* Rb2Cu2ThTe4 (C2/m, #12): r²SCAN+rVV10 stiffness coefficient c11 67.6 GPa, stiffness coefficient c12 10.4 GPa, stiffness coefficient c13 21.4 GPa, stiffness coefficient c22 65.1 GPa, stiffness coefficient c23 21.6 GPa, stiffness coefficient c33 47.2 GPa
* Tl3Ba2US6 (C2/m): r²SCAN+rVV10 volume per atom 30 Å³ per atom
* Y5Ni2Zn (I4/mcm, #140): r2SCAN total magnetic moment per atom 0.0 μB/atom
* Y6As2PS3 (C2/m, #12): r2SCAN Fermi-level density of states 0.32 per eV per atom